Q: What does vdW-DF-C09 give for the TlLi$_{2}$Cl$_{3}$ (010) surface (space group Immm) (t$_{film}$ = 10.2 Å)?
A: The calculated lowest direct bandgap is 4.066 eV.